{"compound": "KNaMg2Bi2 intermetallic", "space_group": "P4mm, no. 99", "method": "DFT-r2SCAN", "cell parameter a [Å]": 4.808, "c [Å]": 8.186, "mass density [g/cm^3]": 4.639, "⟨d_NN⟩ [Å]": 3.159}